Computed values

formula; space group; case; functional; result
La2NiCu; P4/mmm, #123; -; r2SCAN; "D(E) averaged from about 0.2 eV below to about 0.2 eV above EF 0.936 states/eV per atom; average band velocity magnitude at EF 4.113 10⁵ m/s; energy relative to the P21/m phase 66.51 meV per atom"
Ag; Fm-3m; +1.5% biaxial strain in the (110) plane, other dimensions held; r²SCAN+D3(BJ); "D(E) averaged from about 0.2 eV below to about 0.2 eV above EF 0.264 states/eV per atom; average band velocity magnitude at EF 14.56 10⁵ m/s"